First-principles data

| Crystal | Symmetry | Case | Theory | Result |
|---|---|---|---|---|
| MgBe2As2 | P-3m1 | - | SCAN | lowest optical phonon at the zone centre (negative if imaginary) 103.7 cm⁻¹ |
| MgZnO2 | P-6m2 | biaxially strained by -1.5% in the (10-10) plane | PBEsol | lowest optical phonon at the zone centre (negative if imaginary) 197.0 cm⁻¹; mean electronic relative permittivity 3.892; long-wavelength refractive index (mean over directions) 1.973 |
| rock-salt InN | - | under uniaxial strain of -0.75% in the [001] direction | LDA | lowest optical phonon at the zone centre (negative if imaginary) 266.5 cm⁻¹ |
| Sn2GeSiO8 | Pm | - | rigid-ion Morse (force field) | lowest optical phonon at the zone centre (negative if imaginary) -215.5 cm⁻¹ |
| SnGe3 | P-3m1 | biaxially strained by +1.6% in the (0001) plane | GFN1-xTB (tight binding) | lowest optical phonon at the zone centre (negative if imaginary) 31.15 cm⁻¹ |
| La3Al | Pm-3m | - | PET-OMat-S (machine-learned potential) | lowest optical phonon at the zone centre (negative if imaginary) 33.83 cm⁻¹ |
| Hf3VO8 | P-4m2 | - | CHGNet 0.3.0 (machine-learned potential) | lowest optical phonon at the zone centre (negative if imaginary) -183.5 cm⁻¹ |
| ZrTiTa4Si12 | P2 | - | PET-MAD-S 1.6 (machine-learned potential) | lowest optical phonon at the zone centre (negative if imaginary) 117.7 cm⁻¹ |